DFT results

| formula | symmetry | case | method | result |
|---|---|---|---|---|
| hafnium titanate(001) | P2/c, monoclinic | 7.7 Å film | MACE-MPA-0 (machine-learned potential) | surface energy per unit area 1.06 J m-2 |
| Sc2AlGaN4 | Cm, monoclinic | - | DFT-PBE | longitudinal wave speed c_L in a polycrystal 8.654 km s⁻¹; isotropic aggregate V_S 5.043 km s⁻¹; Debye characteristic temperature from elastic data 762.2 K |